Calculated properties

* substitutional N at the O site in amorphous InGaZnO<sub>4</sub> quenched at 270 K/ps, on the oxygen site formerly bound to gallium at 1.90 Å, zinc at 1.98 and 2.05 Å and indium at 2.19 Å: HSE (remark: a learned potential made the glass; not checked against measurements, and a related check on crystals missed; one site in one model) reaction energy of filling the O vacancy (negative if favourable) (from ½N2, charge 0 when empty and -1 when filled, Fermi level at the conduction band minimum) -0.28 eV, reaction energy of filling the O vacancy (negative if favourable) (from ½N2, charge +2 when empty and -1 when filled, Fermi level at the conduction band minimum) 0.68 eV
* O-site N in amorphous In-Ga mixed oxide ([In]:[Ga] = 1:2), on a threefold-coordinated O site with Ga (1.81, 1.86 Å) and In (2.06 Å) neighbors in the pristine host: HISS (remark: a learned potential made the glass; not checked against measurements, and a related check on crystals missed; one site in one model) reaction energy of filling the O vacancy (negative if favourable) (from ½N2, charge 0 when empty and -1 when filled, Fermi level at the conduction band minimum) -0.13 eV, reaction energy of filling the O vacancy (negative if favourable) (from ½N2, charge +2 when empty and -1 when filled, Fermi level at the conduction band minimum) -2.00 eV
* single F-for-O substitution in an amorphous oxide with cation composition In:Ga:Zn = 3:2:1, oxygen position formerly bound to gallium (1.82 Å), zinc (1.88 Å) and indium (2.14 Å): HISS (remark: a learned potential made the glass; not checked against measurements; one site in one model) reaction energy of filling the O vacancy (negative if favourable) (from ½F2, charge 0 when empty and +1 when filled, Fermi level at the conduction band minimum) -4.62 eV, reaction energy of filling the O vacancy (negative if favourable) (from ½F2, charge +2 when empty and +1 when filled, Fermi level at the conduction band minimum) -5.26 eV